According to HISS, a near-interfacial H_i defect in the a-HfO2/single-layer WSe2 heterostructure (0.4 Å into the monolayer WSe2 from interface 1, bonded to 1 O at charge +1, bonded to 1 Hf at charge -1) (remark: one site in one model; its depth differs with its charge; the same calculation in HSE06 missed its lab check) has a transition level above valence band of monolayer WSe2 (+1/-1) of 1.39 eV.